* NaB5C in P4mm: r2SCAN mass per unit volume 2.21 g cm⁻³, formation energy with respect to competing phases 11 meV/atom, cohesive energy of the solid 5.85 eV per atom
* Na2NiO6Te in #148: r2SCAN+rVV10 mass per unit volume 4.74 g cm⁻³, cohesive energy of the solid 4.12 eV per atom